First-principles data

* Mo2FeKO8(10-10) surface [P-3m1, #164], 9.8 Å thick film: PBEsol (remark: doubtful: two programs disagree under PBEsol) net spin moment 0.42 μ_B/atom
* Cd2ZnSeTe2 [I-4m2]: HSE06 cell parameter a 4.439 angstrom, c-axis length 18.90 angstrom, mass per unit volume 5.568 g/cc, average nearest-neighbor distance ⟨d_NN⟩ 2.677 angstrom, shortest interatomic contact 2.673 angstrom
* Y8PtSe3S4 [R-3m], neutral H interstitial, 32-atom cell, from the pure elements: PET-MAD-S 1.6 (machine-learned potential) E_form -0.13 eV
* Mn5Ge, (100) thin film, approximately 7 Å thick, with Cu on the outermost Mn sites: HSE12s density of electronic states g(E) within roughly 0.2 eV on either side of the Fermi level 0.330 states/eV per atom, spin polarization around the Fermi energy -20.77 %, highest spin moment of any atom 4.452 Bohr magnetons
* Ru5La2Si4 [Fmmm, #69], neutral Si self-interstitial (Si(i)), 33-atom simulation cell, with respect to the elemental phases: HSE06 (remark: doubtful: it includes the strain energy of another functional's geometry) E_form 1.72 eV
* Co3Ni2O8 [C2/m], (100) surface, 8.9 Å film: PBEsol (remark: doubtful) surface energy γ 0.65 J m⁻²
* HfSn4S2Se8 [P3m1], Fe substituting for Sn (site 2 of 4), 1 in 12: r2SCAN total spin magnetic moment of the cell 2 Bohr magnetons, highest spin moment of any atom 2.354 Bohr magnetons
* monoclinic silver carbonate, substitutional In on the Ag site (InAg), substituted fraction x = 1/12: HSE06 computed max. energy gap near E_F 1.968 eV, computed HOMO-LUMO energy gap ΔE_HL 1.968 eV; vs expt.: undoped Ag2CO3 (monoclinic, P21/m): band gap 2.5 eV
* AuCuPd6V [Cm, #8]: PBEsol atomic volume 14.3 Å3/atom
* wolframite-type indium vanadate, substitutional Ni on the In site (Ni(In)), substituted fraction x = 1/4: r2SCAN+rVV10 total spin magnetic moment of the cell 3 Bohr magnetons, highest spin moment of any atom 1.909 Bohr magnetons
* Ag5Pt3 [R-3m, #166], neutral interstitial H (H(i)), 32-atom supercell: HSE06 density of electronic states g(E) within roughly 0.4 eV on either side of the Fermi level 0.289 states/eV per atom
* karelianite (vanadium(III) oxide), substitutional Cl on the O site (Cl(O)), substituted fraction x = 1/24: r2SCAN (remark: doubtful: the cells may be in different spin or electronic states, so their differences needn't come from the stated change) density of electronic states g(E) within roughly 0.4 eV on either side of the Fermi level 0.488 states/eV per atom, spin polarization around the Fermi energy 59.87 %, total spin magnetic moment of the cell 23.04 Bohr magnetons